First-principles data

CrCo [Pmma], (001) surface, 17.2 Å film by r2SCAN → mean distance to the nearest neighbour 2.403 Å, distance between the film's outermost nuclei 15.52 Å, shortest distance between two atoms 2.342 Å
hexagonal Ga<sub>2</sub>Ti<sub>6</sub>As [P-62m, no. 189], (10-10) surface, 12.1 Å thick film by r2SCAN → mean distance to the nearest neighbour 2.615 Å, distance between the film's outermost nuclei 10.48 Å, shortest distance between two atoms 2.532 Å
orthorhombic ScTe<sub>2</sub> [Immm, no. 71], (001) surface, 13.5 Å thick film by PBEsol → mean distance to the nearest neighbour 2.954 Å, distance between the film's outermost nuclei 12.42 Å, shortest distance between two atoms 2.860 Å
orthorhombic Ni<sub>2</sub>Pt<sub>3</sub>Co<sub>3</sub> [Immm, no. 71], (100) surface, 7.3 Å thick film by PBEsol → mean distance to the nearest neighbour 2.476 Å, distance between the film's outermost nuclei 5.534 Å, shortest distance between two atoms 2.418 Å
tetragonal Al<sub>5</sub>CuRh<sub>4</sub> [P4/mmm, no. 123], (101) surface, 11.6 Å thick film by r2SCAN → mean distance to the nearest neighbour 2.502 Å, distance between the film's outermost nuclei 10.96 Å, shortest distance between two atoms 2.430 Å
CoCu4Al5 [C2/m], (100) surface, 15.0 Å film by r2SCAN → mean distance to the nearest neighbour 2.408 Å, distance between the film's outermost nuclei 14.53 Å, shortest distance between two atoms 2.298 Å
rhombohedral GaCdSbSe [R3m, no. 160], (11-20) surface, 15.1 Å thick film by HSE06 → mean distance to the nearest neighbour 2.550 Å, distance between the film's outermost nuclei 13.62 Å, shortest distance between two atoms 2.394 Å
orthorhombic AlWO<sub>4</sub> [Cmmm, no. 65], (100) surface, 12.7 Å thick film by r2SCAN → mean distance to the nearest neighbour 1.824 Å, distance between the film's outermost nuclei 12.65 Å, shortest distance between two atoms 1.666 Å
tetragonal SnTiZr [I4/mmm, no. 139], (100) surface, 7.9 Å thick film by PBEsol → mean distance to the nearest neighbour 2.819 Å, distance between the film's outermost nuclei 6.513 Å, shortest distance between two atoms 2.676 Å
monoclinic Ag<sub>8</sub>Y<sub>3</sub> [C2/m, no. 12], (100) surface, 9.1 Å thick film by r2SCAN → mean distance to the nearest neighbour 2.897 Å, distance between the film's outermost nuclei 8.598 Å, shortest distance between two atoms 2.822 Å
rhombohedral Ni<sub>4</sub>PdCo<sub>2</sub> [R-3m, no. 166], (11-20) surface, 6.3 Å thick film by r2SCAN → mean distance to the nearest neighbour 2.383 Å, distance between the film's outermost nuclei 5.640 Å, shortest distance between two atoms 2.330 Å
hexagonal FeTiP [P-62m, no. 189], (10-10) surface, 20.4 Å thick film by PBEsol → mean distance to the nearest neighbour 2.341 Å, distance between the film's outermost nuclei 19.37 Å, shortest distance between two atoms 2.237 Å
monoclinic Pt<sub>2</sub>SnO<sub>6</sub> [C2/m, no. 12], two-dimensional structure, 2-layer by HSE06+D3 → mean distance to the nearest neighbour 2.020 Å, height between the outermost atoms 6.370 Å, mean spacing of the layers 4.421 Å
tetragonal AlCu<sub>4</sub>Y<sub>5</sub> [P4/mmm, no. 123], (101) surface, 10.1 Å thick film by r2SCAN → mean distance to the nearest neighbour 2.879 Å, distance between the film's outermost nuclei 9.524 Å, shortest distance between two atoms 2.565 Å
rhombohedral Sn<sub>4</sub>SbP<sub>2</sub> [R-3m, no. 166], (10-11) surface, 10.5 Å thick film by r2SCAN → mean distance to the nearest neighbour 2.722 Å, distance between the film's outermost nuclei 9.569 Å, shortest distance between two atoms 2.558 Å
tetragonal Nb<sub>3</sub>Ta<sub>2</sub>Zr [P4/mmm, no. 123], (110) surface, 9.3 Å thick film by r2SCAN → mean distance to the nearest neighbour 2.753 Å, distance between the film's outermost nuclei 7.200 Å, shortest distance between two atoms 2.696 Å
cubic Zr<sub>2</sub>C [Fd-3m, no. 227], (001) surface, 4.7 Å thick film by r2SCAN → mean distance to the nearest neighbour 2.276 Å, distance between the film's outermost nuclei 2.392 Å, shortest distance between two atoms 2.268 Å
Pd3AgTe [P21/m], (010) surface, 9.4 Å film by r2SCAN → mean distance to the nearest neighbour 2.659 Å, distance between the film's outermost nuclei 7.706 Å, shortest distance between two atoms 2.567 Å
Na2CdSiSe4 [I-4], (100) surface, 13.4 Å film by PBEsol → mean distance to the nearest neighbour 2.463 Å, distance between the film's outermost nuclei 12.82 Å, shortest distance between two atoms 2.218 Å
hexagonal Y<sub>4</sub>SnC<sub>2</sub>Bi [P-6m2, no. 187], (11-20) surface, 5.4 Å thick film by r2SCAN → mean distance to the nearest neighbour 2.517 Å, distance between the film's outermost nuclei 3.529 Å, shortest distance between two atoms 2.276 Å
monoclinic AlAuS<sub>2</sub> [C2/c, no. 15], (001) surface, 11.7 Å thick film by HSE06 → mean distance to the nearest neighbour 2.307 Å, distance between the film's outermost nuclei 10.39 Å, shortest distance between two atoms 2.271 Å
tetragonal Rh<sub>2</sub>Cr [I4<sub>1</sub>/amd, no. 141], (001) surface, 11.3 Å thick film by PBEsol → mean distance to the nearest neighbour 2.598 Å, distance between the film's outermost nuclei 9.413 Å, shortest distance between two atoms 2.583 Å
tetragonal Ni<sub>2</sub>PdPtFe<sub>2</sub> [P4/mmm, no. 123], (110) surface, 7.4 Å thick film by r2SCAN → mean distance to the nearest neighbour 2.458 Å, distance between the film's outermost nuclei 5.839 Å, shortest distance between two atoms 2.366 Å
monoclinic Ga<sub>3</sub>La [C2/m, no. 12], (010) surface, 10.6 Å thick film by r2SCAN → mean distance to the nearest neighbour 2.678 Å, distance between the film's outermost nuclei 8.779 Å, shortest distance between two atoms 2.448 Å
monoclinic SnIrSe [P2<sub>1</sub>/c, no. 14], (110) surface, 8.6 Å thick film by r2SCAN → mean distance to the nearest neighbour 2.481 Å, distance between the film's outermost nuclei 8.546 Å, shortest distance between two atoms 2.343 Å
TaCo6Si6 [P6/mmm], (10-11) surface, 10.9 Å film by r2SCAN → mean distance to the nearest neighbour 2.313 Å, distance between the film's outermost nuclei 9.662 Å, shortest distance between two atoms 2.227 Å
monoclinic Au<sub>2</sub>Y<sub>3</sub>Ge<sub>4</sub> [C2/m, no. 12], (010) surface, 8.7 Å thick film by r2SCAN → mean distance to the nearest neighbour 2.634 Å, distance between the film's outermost nuclei 6.803 Å, shortest distance between two atoms 2.433 Å
cubic MnWVTi [F-43m, no. 216], (110) surface, 8.5 Å thick film by r2SCAN → mean distance to the nearest neighbour 2.504 Å, distance between the film's outermost nuclei 6.514 Å, shortest distance between two atoms 2.443 Å
hexagonal ZrSc<sub>2</sub>O [P6<sub>3</sub>/mmc, no. 194], (11-20) surface, 6.3 Å thick film by r2SCAN → mean distance to the nearest neighbour 2.340 Å, distance between the film's outermost nuclei 4.726 Å, shortest distance between two atoms 2.058 Å
cubic Bi<sub>3</sub>Ba [Pm-3m, no. 221], (311) surface, 9.1 Å thick film by r2SCAN → mean distance to the nearest neighbour 3.308 Å, distance between the film's outermost nuclei 7.586 Å, shortest distance between two atoms 3.125 Å
tetragonal AuNi [P4/nmm, no. 129], (100) surface, 11.3 Å thick film by r2SCAN → mean distance to the nearest neighbour 2.496 Å, distance between the film's outermost nuclei 9.999 Å, shortest distance between two atoms 2.340 Å
trigonal Ga<sub>2</sub>In<sub>2</sub>N<sub>3</sub>As [P3m1, no. 156], (11-20) surface, 7.1 Å thick film by r2SCAN → mean distance to the nearest neighbour 2.003 Å, distance between the film's outermost nuclei 6.796 Å, shortest distance between two atoms 1.835 Å